{"compound": "RbNa₈Ga₃P₆", "space_group": "Pnma", "method": "r²SCAN", "formation energy [eV/atom]": -0.56}
{"compound": "Sr₂Pt₄GaSn₃", "space_group": "P4̄m2", "method": "r²SCAN", "formation energy [eV/atom]": -0.85}
{"compound": "Ta6W5Mo", "space_group": "Immm", "method": "r²SCAN", "formation energy [eV/atom]": -0.12}
{"compound": "Rb₂LaNb₂O₇", "space_group": "Cmcm", "method": "r²SCAN", "formation energy [eV/atom]": -2.92}
{"compound": "LaAgZn₂", "space_group": "Cmcm", "method": "r²SCAN", "formation energy [eV/atom]": -0.33}
{"compound": "YNiIrGe₂", "space_group": "I4̄m2", "method": "r²SCAN", "formation energy [eV/atom]": -0.73}
{"compound": "Ta₅Ge₃", "space_group": "P6₃/mcm", "method": "r²SCAN", "formation energy [eV/atom]": -0.32}
{"compound": "In2BiSb", "space_group": "I-42d", "method": "r2SCAN+rVV10", "formation energy [eV/atom]": -0.12}
{"compound": "C₁₂H₁₂CuN₁₀O₆", "space_group": "P1̄", "method": "r2SCAN+rVV10", "formation energy [eV/atom]": -0.02}
{"compound": "Sc4NiIrCu2", "space_group": "R-3m", "method": "r²SCAN", "formation energy [eV/atom]": -0.55}
{"compound": "DyHg3", "space_group": "P63/mmc", "method": "r²SCAN", "formation energy [eV/atom]": -0.43}
{"compound": "Ca₄Zn₃In", "space_group": "I4/mmm", "method": "r²SCAN", "formation energy [eV/atom]": -0.32}